Simulation summary

1. tetragonal Nd2 O4 Zn1 [I-4m2]: r²SCAN volumetric mass density 7.07 g/cc
2. trigonal F6 Lu1 Na1 Yb1 [P3]: r²SCAN volumetric mass density 7.41 g/cc, ΔE vs. competing phases -6 meV per atom, crystal binding energy relative to isolated atoms 5.39 eV atom⁻¹
3. tetragonal Ag1 Li2 Mn1 P2 [P-4m2]: r²SCAN volumetric mass density 4.02 g/cc, ΔE vs. competing phases 73 meV per atom, crystal binding energy relative to isolated atoms 3.18 eV atom⁻¹, D(E_F) 0.23 per eV per atom
4. orthorhombic lutetium manganite: r²SCAN+U+rVV10 volumetric mass density 8.47 g/cc, ΔE vs. competing phases 21 meV per atom
5. TiNi3 [P63/mmc]: r²SCAN volumetric mass density 8.17 g/cc, ΔE vs. competing phases 6 meV per atom, crystal binding energy relative to isolated atoms 5.12 eV atom⁻¹, D(E_F) 0.21 per eV per atom
6. tetragonal nickel(II) sulfide (NiS) [P42/m]: GGA-PBE volumetric mass density 5.13 g/cc, crystal binding energy relative to isolated atoms 4.24 eV atom⁻¹, D(E_F) 0.15 per eV per atom [expt.: NiS (phase not stated): density 5.6 g/cm³, cohesive energy 797 kJ/mol (heats of formation)]
7. cubic Ir3 Sb4 U3 [I-43d]: GGA-PBE volumetric mass density 13.21 g/cc, ΔE vs. competing phases -54 meV per atom, crystal binding energy relative to isolated atoms 5.63 eV atom⁻¹, D(E_F) 1.60 per eV per atom
8. monoclinic Na2 Nb1 O6 Ru1 [P21/c]: r²SCAN+rVV10 volumetric mass density 5.00 g/cc, ΔE vs. competing phases 2 meV per atom, crystal binding energy relative to isolated atoms 5.39 eV atom⁻¹
9. hexagonal F6 Pb1 Th1 [P-6m2]: r²SCAN+rVV10 volumetric mass density 8.21 g/cc, ΔE vs. competing phases 22 meV per atom, crystal binding energy relative to isolated atoms 5.59 eV atom⁻¹
10. tetragonal Bi2 La1 Li1 [P4/nmm]: r²SCAN volumetric mass density 8.13 g/cc, ΔE vs. competing phases -17 meV per atom, crystal binding energy relative to isolated atoms 3.42 eV atom⁻¹, D(E_F) 0.28 per eV per atom
11. cubic Au1 Cs1 Hg1 [P213]: r²SCAN volumetric mass density 7.85 g/cc, crystal binding energy relative to isolated atoms 1.82 eV atom⁻¹, D(E_F) 0.452 per eV per atom
12. CuMn2F6 [P21/c]: r²SCAN+U volumetric mass density 4.62 g/cc
13. PNH5Cl [Pmn21]: r²SCAN+D4 volumetric mass density 1.42 g/cc, ΔE vs. competing phases 123 meV per atom
14. rhombohedral magnesium silicon nitride (MgSiN2) [R-3m]: r²SCAN volumetric mass density 3.98 g/cc, ΔE vs. competing phases 291 meV per atom, crystal binding energy relative to isolated atoms 5.07 eV atom⁻¹ [expt.: MgSiN2 (Pna21): density 3.12 g/cm³ (X-ray density, X-ray powder diffraction)]
15. BaLaCuTe3 [Cmcm]: r²SCAN+rVV10 volumetric mass density 6.05 g/cc, ΔE vs. competing phases -1 meV per atom, crystal binding energy relative to isolated atoms 4.54 eV atom⁻¹
16. tetragonal Br5 Cl1 Rb2 Sn1 [I4mm]: vdW-DF3-opt2 volumetric mass density 4.15 g/cc, ΔE vs. competing phases 3 meV per atom